Computed values

## CaZn2Ge2 (#139), (112) surface, outermost layer Ge, subsurface CaZn2
r²SCAN results
isotropic surface stress f (tensile positive): 2.7 N/m

## AgCu3O2 (#166), vacant Ag site
HSE results
E(−/0) - E_VBM: 0.12 eV
E_CBM - E(−/0): 1.83 eV